DFT results

RPBE ΔSCF on r2SCAN+rVV10 geometries gives a surface Cu atom (bonded to 9 Cu, and to N of the adsorbate; 0.2 Å above the adsorbate-free surface's top heavy atom) beside reacted (3-dimethylaminopropyl)dimethylindium (split into C6H15InN (on Cu) and CH3 (on Cu)) on adsorbate-free Cu(111) (areal coverage of 1.14 per square nanometer) (remark: its lab check passed, but had no case like this; other products may be lower) a Cu 2p3/2 binding energy (referenced to the Fermi level, calibrated to one measured line) of 932.43 eV and a binding energy offset of the copper 2p3/2 photoemission peak from the substrate's own peak of -0.38 eV.